Relaxed structures from a DFT study of an ordered monolayer of the carboxylic acid C9H18O2 (R-COOH → RCOO* + ½ H2, R = octyl) on bare Ta(110)

They can include metastable forms, forms that only their symmetry keeps from distorting, and reference structures, such as a clean host or a free molecule. Many lattices were held, and may come from another functional. Learned potentials proposed many of the starting structures, and made any amorphous part.

A slab (18 C, 34 H, 4 O and 20 Ta atoms), relaxed in rev-vdW-DF2 with the first 10 atoms held:
76
Lattice="6.6556 5.3786 0 -3.8032 2.6893 0 0 0 36" pbc="T T F"
Ta -1.902 1.345 1
Ta 0.951 1.345 1
Ta 0 4.034 1
Ta 2.852 4.034 1
Ta 1.902 6.723 1
Ta 0 0 3.329
Ta -0.951 2.689 3.329
Ta 1.902 2.689 3.329
Ta 0.951 5.379 3.329
Ta 3.803 5.379 3.329
Ta 0.008 4.034 5.634
Ta 2.864 4.014 5.598
Ta 1.92 6.737 5.622
Ta 0.931 1.333 5.671
Ta -1.905 1.359 5.675
Ta 1.935 2.705 7.934
Ta 0.961 5.389 7.907
Ta 3.797 5.395 7.903
Ta -0.903 2.783 7.997
Ta 6.585 5.375 8.051
O 0.616 3.755 9.325
O 3.315 3.045 9.508
O -0.564 1.347 9.643
O 3.747 6.704 9.568
C -0.67 4.346 9.76
C 4.938 5.957 9.816
H 1.721 6.955 10.973
C 4.895 5.163 11.107
C -0.985 4.04 11.201
H 3.862 4.802 11.244
H -1.064 2.948 11.289
H 1.811 1.759 11.402
H 1.041 4.653 11.713
H -0.272 0.969 12.098
C 0.053 4.583 12.208
C 5.398 5.914 12.341
H 3.584 2.921 12.505
H -1.929 1.379 12.591
H 0.562 2.705 13.135
H 2.274 6.756 13.212
C 0.191 3.697 13.449
C 5.555 4.985 13.544
H -0.807 3.515 13.896
H 4.561 4.655 13.903
H 2.09 4.549 14.041
H 0.653 0.602 14.297
C 1.13 4.264 14.516
C -0.312 0.228 14.693
H 0.704 5.2 14.923
H -0.844 1.118 15.082
H 1.877 2.373 15.247
H 3.318 6.419 15.418
C 1.41 3.288 15.66
C 2.822 7.318 15.832
H 0.451 2.959 16.106
H 3.256 4.211 16.315
H 1.865 6.963 16.261
H -2.016 2.894 16.502
C 2.307 3.855 16.761
C -2.964 2.528 16.941
H 1.828 4.749 17.203
H 0.34 0.73 17.367
H -0.694 4.652 17.419
H 4.501 6.026 17.621
C 2.615 2.845 17.867
C 4.005 6.913 18.058
H 1.665 2.473 18.291
H 3.058 6.544 18.493
H 4.449 3.775 18.609
H -0.81 2.472 18.772
C 3.485 3.4 18.993
C -1.775 2.114 19.169
H 2.987 4.239 19.506
H -2.268 2.97 19.659
H -0.099 5.316 19.748
H -1.56 1.361 19.945

A slab (18 C, 34 H, 4 O and 20 Ta atoms), relaxed in rev-vdW-DF2 with the first 10 atoms held:
76
Lattice="6.6556 5.3786 0 -3.8032 2.6893 0 0 0 36" pbc="T T F"
Ta -1.902 1.345 1
Ta 0.951 1.345 1
Ta 0 4.034 1
Ta 2.852 4.034 1
Ta 1.902 6.723 1
Ta 0 0 3.329
Ta -0.951 2.689 3.329
Ta 1.902 2.689 3.329
Ta 0.951 5.379 3.329
Ta 3.803 5.379 3.329
Ta 0.951 1.303 5.606
Ta 0.014 4.021 5.585
Ta 2.859 4.044 5.614
Ta 1.91 6.745 5.697
Ta 4.744 6.714 5.711
Ta 1.938 2.612 7.839
Ta 0.893 5.344 7.909
Ta -0.881 2.698 7.966
Ta 3.66 5.311 8.034
Ta -3.698 2.712 8.082
O 0.851 3.695 9.322
O 3.19 3.59 9.419
O -0.821 1.254 9.565
C 2.04 4.449 9.712
O 3.521 6.729 9.657
C -1.943 2.055 9.878
C 1.915 4.858 11.158
H 0.975 5.439 11.211
C -1.871 2.612 11.281
H -1.087 3.385 11.336
H 2.724 5.557 11.41
H -2.835 3.113 11.468
H 1.288 2.856 11.728
H 4.743 5.895 11.892
C 1.871 3.693 12.154
C -1.621 1.494 12.321
H 2.895 3.311 12.319
H -0.538 1.416 12.521
H 0.181 4.343 13.33
H 3.204 7.157 13.431
C 1.252 4.113 13.49
C -2.366 1.701 13.637
H 1.717 5.057 13.84
H -2.069 2.669 14.085
H 1.013 2.081 14.185
H 4.257 4.987 14.197
C 1.379 3.049 14.58
C 4.536 5.961 14.651
H 2.45 2.896 14.816
H 5.619 5.895 14.869
H -0.46 3.49 15.628
H 2.682 6.218 15.736
C 0.616 3.381 15.862
C 3.766 6.155 15.957
H 0.947 4.367 16.246
H 4.043 7.134 16.397
H 0.48 1.337 16.557
H 3.72 4.075 16.562
C 0.789 2.325 16.955
C 4.008 5.056 16.992
H 1.863 2.229 17.203
H 5.091 4.988 17.209
H -1.074 2.72 17.972
H 2.162 5.364 18.069
C -0.003 2.621 18.228
C 3.241 5.284 18.295
H 0.308 3.603 18.63
H 3.536 6.262 18.72
H -0.152 0.561 18.932
H 3.173 3.2 18.937
C 0.168 1.549 19.304
C 3.467 4.186 19.334
H 1.222 1.461 19.615
H 4.528 4.124 19.625
H -0.428 1.776 20.202
H 2.879 4.366 20.248

A slab (18 C, 34 H, 4 O and 28 Ta atoms), relaxed in rev-vdW-DF2 with the first 14 atoms held:
84
Lattice="-9.5081 2.6893 0 -0.9508 -5.3786 0 0 0 36" pbc="T T F"
Ta -2.852 -4.034 1
Ta -9.508 -1.345 1
Ta -6.656 -1.345 1
Ta -3.803 -1.345 1
Ta -0.951 -1.345 1
Ta -7.606 1.345 1
Ta -4.754 1.345 1
Ta -7.606 -2.689 3.329
Ta -4.754 -2.689 3.329
Ta -1.902 -2.689 3.329
Ta -8.557 0 3.329
Ta -5.705 0 3.329
Ta -2.852 0 3.329
Ta 0 0 3.329
Ta -3.813 -1.348 5.617
Ta -0.952 -1.324 5.594
Ta -7.597 1.324 5.616
Ta -5.701 -4.026 5.687
Ta -2.866 -4.025 5.675
Ta -9.505 -1.358 5.686
Ta -6.657 -1.356 5.676
Ta -7.681 -2.764 7.947
Ta -1.813 -2.609 7.919
Ta -2.953 -0.053 7.936
Ta -8.5 0.057 7.947
Ta -4.61 -2.669 8.044
Ta -5.764 -0.077 7.96
Ta -0.147 -0.079 7.961
O -6.179 -1.866 9.325
O -1.805 -4.154 9.424
O -8.381 -1.329 9.529
O -4.136 -4.11 9.621
C -7.095 -0.779 9.718
C -2.944 -3.387 9.798
H -7.978 1.544 10.633
H -3.773 -0.99 10.849
C -6.839 -0.234 11.1
H -5.815 0.18 11.117
C -2.715 -2.833 11.188
H -1.683 -2.435 11.189
C -7.84 0.857 11.494
C -3.668 -1.742 11.656
H -8.831 0.404 11.681
H -4.676 -2.161 11.83
H -6.864 -1.072 11.827
H -2.724 -3.692 11.893
H -9.413 -1.904 12.195
H -7.331 -3.288 12.488
H -4.144 0.831 12.561
H -2.125 -0.666 12.705
C -7.382 1.669 12.702
C -3.144 -1.049 12.915
C -9.284 -2.57 13.072
H -9.338 2.396 13.291
C -4.02 0.108 13.391
H -5.036 -0.268 13.624
H -7.247 1.003 13.576
H -3.027 -1.789 13.73
H -9.837 0.078 13.849
H -7.777 -1.367 14.05
H -5.432 -2.669 14.258
C -8.785 -1.769 14.275
H -3.396 -4.159 14.367
C -3.456 0.835 14.611
C -9.699 -0.62 14.698
H -1.198 -3.705 14.933
C -5.283 -3.387 15.089
H -8.645 -2.454 15.134
H -6.292 -3.769 15.341
H -3.314 0.115 15.439
H -0.721 -0.677 15.511
H -8.154 0.532 15.676
C -9.165 0.148 15.909
H -3.704 -2.263 16.036
H -5.764 -0.77 15.962
C -4.707 -2.648 16.297
C -0.559 -1.385 16.34
H -1.548 -1.754 16.658
C -5.592 -1.498 16.773
H -9.032 -0.555 16.753
H -4.551 -3.368 17.123
H -6.58 -1.866 17.097
H -9.634 1.866 17.183
H -5.141 -0.957 17.619
